Simulation summary

With PBEsol ΔSCF on r²SCAN+rVV10 geometries, we obtain for a Hf atom (bonded to 4 Br, and to 2 O of the surface) of intact adsorbed HfBr4 on OH-terminated m-HfO$_2$($\bar{1}$11) (terminal OH: 2.3 nm⁻², bridging OH: 2.3 nm⁻²) (surface coverage 0.76 nm⁻²) (remark: its lab check passed, but had no case like this; its calibration, in a metal, may not carry over; at best metastable, as a reacted form is lower; a bond of the surface opens; less sure for a transition metal in a compound) a Hf 4f7/2 BE (vs. E$_{vac}$ of the adsorbate-free surface, one-point calibration to experiment) of 21.70 eV.

Calculations on a Hf atom (in Cl3Hf; bonded to 3 Cl, and to N of the surface) of the adsorbed product of the step HfCl4 → HfCl3* + Cl* on bare, unpassivated (100) TiN (surface coverage 0.86 nm⁻²) with PBEsol ΔSCF on r²SCAN+rVV10 geometries (remark: its lab check passed, but had no case like this; the program warned about the relaxation's electronic state; its calibration, in a metal, may not carry over; the product may have lower forms; less sure for a transition metal in a compound) yield a Hf 4f7/2 core-level binding energy relative to E$_F$ (calibrated against one experimental peak) of 15.72 eV.

With HSE06 ΔSCF on r²SCAN+rVV10 geometries, we obtain for a Hf atom (in C12H15HfO; bonded to O and 10 C, and to O of the surface) of the adsorbed product of the step O-Hf(MeCp)2(OMe)* + H2O + H2O → O-Hf(MeCp)2(OH)* + MeOH + H2O (earlier: Hf(MeCp)2Me(OMe) binds at O-H and loses Me as CH4) on α-cristobalite SiO$_2$(101) with 4.9 Q³ silanols/nm² (surface coverage 0.61 nm⁻²) (remark: its lab check passed, but had no case like this; its calibration, in a metal, may not carry over; the product may have lower forms; less sure for a transition metal in a compound) a Hf 4f7/2 BE (vs. E$_{vac}$ of the adsorbate-free surface, one-point calibration to experiment) of 21.84 eV.

With PBEsol ΔSCF on r²SCAN+rVV10 geometries, we obtain for a Hf atom (in C13H17HfO; bonded to O and 10 C, and to N of the surface) of the adsorbed product of the step N-H* + Hf(MeCp)2Me(OMe) → N-Hf(MeCp)2(OMe)* + CH4 on β-Si$_3$N$_4$ (0001) with surface densities of 6.0 nm⁻² for NH$_2$ and 6.0 nm⁻² for NH (surface coverage 0.67 nm⁻²) (remark: its lab check passed, but had no case like this; its calibration, in a metal, may not carry over; the product may have lower forms; less sure for a transition metal in a compound) a Hf 4f7/2 BE (vs. E$_{vac}$ of the adsorbate-free surface, one-point calibration to experiment) of 19.97 eV.